SiO2 on Si0.75Ge0.25(001) strained to Si, Ge atom (bonded to 3 Si at 2.42 to 2.59 Å and 1 Ge at 2.43 Å; 3.6 Å from the defect's centre; 6.5 Å into the Si0.75Ge0.25 from the other interface) at a Si vacancy (charge -1; spin moment 1 μB; 8.9 Å into the Si0.75Ge0.25 from the interface) in a stack
functional: HSE06 ΔSCF
remark: atoms' shifts narrowly missed their lab check; one small model of the interface; the alloy is an ordered stand-in; the mean of any spin-split line
core-level Ge 2p binding-energy shift (relative to the mean line inside the Si0.75Ge0.25 without the defect): -0.49 eV